According to MACE-MPA-0+D3(BJ) (machine-learned potential), ZnSe has a bulk modulus B0 of 65 GPa. As measured, ZnSe (F-43m) has a bulk modulus of 64.7 GPa (zincblende, low-temperature limit).
At the DFT-PBEsol level, K3TaNb2O9 in P4/mmm (+3.38% shear strain between [001] and [110]) (remark: doubtful) shows a harmonic average of the effective mass of holes over crystal directions of 1.558 m0.